First-principles data

With r2SCAN meta-GGA, we obtain for diffusion of the interstitial H along the Σ3 (111)[1-10] symmetric tilt grain boundary in fluorite NiSi2 (remark: not checked against measurements) a defect segregation energy with respect to bulk NiSi₂ (negative = bound) of -1.58 eV.